Crystal, Space group, Case, experiment, Theory, Result
Li2MnNbO4, Imma, -, -, DFT-PBE, length of lattice vector a 5.869 angstrom; b lattice parameter 6.156 angstrom; unit-cell parameter c 8.958 angstrom; mass per unit volume 4.632 g/cm^3; average distance from each atom to its closest neighbor 2.084 angstrom; distance from oxygen to the closest atom in its first coordination shell 2.012 angstrom
GaAl2Sb3, I-4m2, +0.5% [001] uniaxial strain, -, DFT-PBEsol, length of lattice vector a 4.348 angstrom; unit-cell parameter c 18.50 angstrom; mass per unit volume 4.644 g/cm^3; average distance from each atom to its closest neighbor 2.663 angstrom; distance from aluminum to the closest atom in its first coordination shell 2.668 angstrom; first-shell Al bond distance (max.) 2.671 angstrom
YCo6Ga6, Immm, -, -, DFT-PBE, length of lattice vector a 5.051 angstrom; b lattice parameter 8.186 angstrom; unit-cell parameter c 8.622 angstrom
Ga2Al3P3As2, R3m, ε_biax = +1.5% in the (0001) plane, -, DFT-PBE, length of lattice vector a 4.018 angstrom; unit-cell parameter c 48.16 angstrom; mass per unit volume 3.427 g/cm^3; average distance from each atom to its closest neighbor 2.417 angstrom; distance from gallium to the closest atom in its first coordination shell 2.392 angstrom; first-shell Ga bond distance (max.) 2.489 angstrom
AuBr, -, 2D sheet, -, DFT-PBE, length of lattice vector a 6.031 angstrom; thickness d from the bottommost to the topmost atom 3.996 angstrom
AlSbO4, P3_221, -, -, DFT-PBEsol, length of lattice vector a 5.192 angstrom; unit-cell parameter c 11.83 angstrom; mass per unit volume 3.838 g/cm^3; average distance from each atom to its closest neighbor 1.782 angstrom
rutile ZnF2, -, at a pressure of 2.5 GPa, "ZnF2 (rutile, P42/mnm) at ambient pressure: density = 4.95 g/cm³ (296 K, X-ray density); ZnF2 (tetragonal, P42/mnm) at ambient pressure: a = 4.73, c = 3.146 Å", DFT-PBEsol, length of lattice vector a 4.669 angstrom; unit-cell parameter c 3.122 angstrom; mass per unit volume 5.045 g/cm^3; average distance from each atom to its closest neighbor 2.002 angstrom; avg. NN distance at the Zn site (6 neighbors) 2.021 angstrom
Ni2In3, P-3m1, at a pressure of 6 GPa, "Ni2In3 (δ', D5_13, P-3m1) at ambient pressure: a = 4.387, c = 5.295 Å", DFT-PBEsol, length of lattice vector a 4.283 angstrom; unit-cell parameter c 5.199 angstrom; mass per unit volume 9.284 g/cm^3; average distance from each atom to its closest neighbor 2.581 angstrom; distance from nickel to the closest atom in its first coordination shell 2.581 angstrom; first-shell Ni bond distance (max.) 2.881 angstrom
In2GaAl3N6, Cm, -, -, DFT-PBE, length of lattice vector a 12.11 angstrom; b lattice parameter 3.273 angstrom; unit-cell parameter c 7.802 angstrom; mass per unit volume 5.152 g/cm^3; average distance from each atom to its closest neighbor 1.955 angstrom; β (conventional cell) 104.6 deg
SbGaNP, Pm, +0.75% [001] uniaxial strain, -, DFT-PBEsol, length of lattice vector a 5.959 angstrom; b lattice parameter 3.545 angstrom; unit-cell parameter c 7.053 angstrom; mass per unit volume 5.283 g/cm^3; average distance from each atom to its closest neighbor 2.123 angstrom; distance from nitrogen to the closest atom in its first coordination shell 1.865 angstrom
HfTiO4, P-4m2, at 9 GPa, HfTiO4 (Pbcn) at ambient pressure: density = 7.21 g/cm³, DFT-r2SCAN, length of lattice vector a 3.441 angstrom; unit-cell parameter c 5.044 angstrom; mass per unit volume 8.071 g/cm^3; average distance from each atom to its closest neighbor 1.970 angstrom; distance from hafnium to the closest atom in its first coordination shell 1.993 angstrom; first-shell Hf bond distance (max.) 1.993 angstrom
RuCo5, P2/m, +1% uniaxial strain along [010], -, DFT-PBE, length of lattice vector a 4.378 angstrom; b lattice parameter 2.554 angstrom; unit-cell parameter c 6.179 angstrom; mass per unit volume 9.510 g/cm^3; average distance from each atom to its closest neighbor 2.491 angstrom; distance from cobalt to the closest atom in its first coordination shell 2.465 angstrom